Q: What does GGA-PBE give for SnSi3C4 (P3m1) (+1.5% biaxial strain in the (0001) plane)?
A: The (0001) out-of-plane strain is -0.341 %.

Task: estimate the GGA-PBEsol result for LaBiIn2O6 (P-3m1, No. 164) (biaxially strained by -2.4% in the (0001) plane).
Answer: (0001) out-of-plane strain 3.001 %

Task: estimate the GGA-PBEsol result for Sc4AlN5 (R-3m, No. 166) (biaxially strained by +2.4% in the (0001) plane).
Answer: (0001) out-of-plane strain -1.004 %

Q: What does PBE+D3(BJ) give for W4Se7Te (P3m1, No. 156) (biaxially strained by -3.6% in the (0001) plane)?
A: The (0001) out-of-plane strain is 1.462 %.

Q: What does GGA-PBEsol give for Al3PAs2 (P3m1, No. 156) (biaxially strained by -0.5% in the (0001) plane)?
A: The (0001) out-of-plane strain is 0.276 %.

Q: What does PBE+D3(BJ) give for TiMoSe2Te2 (P-6m2, No. 187) (biaxially strained by -1.6% in the (0001) plane)?
A: The (0001) out-of-plane strain is 1.016 %.

Task: estimate the PBE+D3(BJ) result for berndtite (SnS2) (P-3m1, No. 164) (biaxially strained by -0.5% in the (0001) plane).
Answer: (0001) out-of-plane strain 0.458 %

Task: estimate the GGA-PBEsol result for Li4Fe3NiO8 (R-3m) (-2.4% biaxial strain in the (0001) plane).
Answer: (0001) out-of-plane strain 1.716 %